compound, space group, case, method, remark, result
CHCCHC adsorbed on the Ir (211) facet, -, -, optB88-vdW//rev-vdW-DF2, the same calculation in rev-vdW-DF2 missed its lab check, formation energy ΔEf with respect to gaseous CH4 and H2 4.17 eV
α-Al2O3, -, "complex formed by an oxygen vacancy and an oxygen vacancy, charge +1, spin 1/2, about Ci symmetry, nucleus: O with 4 Al at 1.83 to 2.01 Å, 3.57 Å from the atom with the most spin, mean of 2 alike", DFT-HSE06, -, smallest-magnitude principal value of the ¹⁷O hyperfine tensor -6.18 MHz; ¹⁷O principal hyperfine coupling constant (middle by magnitude) -6.25 MHz; principal component of A(¹⁷O) with the largest absolute value -11.1 MHz; core correction A1c to the ¹⁷O Fermi-contact hyperfine coupling 1.09 MHz
diamond cubic Si, Fd-3m, "interstitial Zn, net spin 0 μB at charge +2 and 1 μB at charge +1", DFT-r2SCAN, such energies were too low in their lab check, "vertical transition energy for radiative electron capture, initial charge state +2 0.75 eV; E_opt (vertical), electron photoionization to the conduction band from charge +1 0.77 eV"
3C-SiC, F-43m, "Ba on C's site, charge +4, no free-carrier scattering", PBEsol (partly with r2SCAN force constants) + T-matrix and Boltzmann transport, "the same calculation in r2SCAN missed its lab check on dopants that give free carriers; the defect's scattering is probably a little low; from a small supercell, whose images affect the defect strongly", lattice contribution to the thermal conductivity at 300 K with 1 × 10¹⁷ defects per cm³ 477 W m⁻¹ K⁻¹; phonon thermal conductivity at 300 K and a defect density of 1 × 10¹⁸ cm⁻³ 455 W m⁻¹ K⁻¹; 300 K lattice thermal conductivity at a defect density of 1E19 cm-3 348 W m⁻¹ K⁻¹; lattice thermal conductivity at 300 K for a defect concentration of 1 × 10²⁰ cm⁻³ 137 W m⁻¹ K⁻¹